At the HSE06 hybrid DFT level, interstitial H in amorphous In-Ga-Sn-Zn oxide (In:Ga:Sn:Zn = 2:1:1:2) (Fermi level at the conduction band minimum, against ½H2) (remark: a learned potential made the glass; not checked against measurements) shows a sample-to-sample standard deviation of the lowest-energy-site formation energy, charge state +1 of 0.20 eV and a σ(E_f) across samples (lowest-energy site, q = -1, only the hydride for q = -1) of 0.31 eV.